First-principles data

Crystal	Symmetry	Theory	Remark	E_form [eV/atom]
AlGa₂InP₄	No. 111	r2SCAN+D3(BJ)	doubtful: it includes the strain energy of another functional's geometry	-0.51
CoRuSc₂	No. 225	DFT (r2SCAN)	-	-0.44
BeSe₂Zn	No. 166	hybrid DFT (HSE06)	-	-0.42
Ba₂Ge₂RhRu	No. 115	PET-OMat-S (machine-learned potential)	-	-0.56
S₂SeTe₃Zn₆	No. 1	DFT (PBEsol)	-	-0.56
Al₉NbTa₂	No. 69	DFT (r2SCAN)	-	-0.41
ordered Ge₃.₅Si₁.₅C₂	No. 160	PET-MAD-S 1.6 (machine-learned potential)	-	0.50
Al₅IrLa	No. 123	vdW-DF	-	-0.64
La₄Pt	No. 10	GAM	-	-0.27
CNRuTi₃	No. 44	DFT (PBEsol)	-	-0.81
Mo₃N₄NbTi₄	No. 107	SevenNet-l3i5 (machine-learned potential)	-	-1.12
ZrPtGe	P-6m2	hybrid DFT (HSE06)	doubtful: it includes the strain energy of another functional's geometry	-1.09
AlTiZn	No. 187	DFT (PBEsol)	-	-0.33
Cs₂I₄Se	No. 139	r2SCAN+D4	-	-1.21
AcBiNa₂Se₄	No. 10	DFT (PBEsol)	-	-1.20
AgMo₃	No. 65	SCAN	-	0.26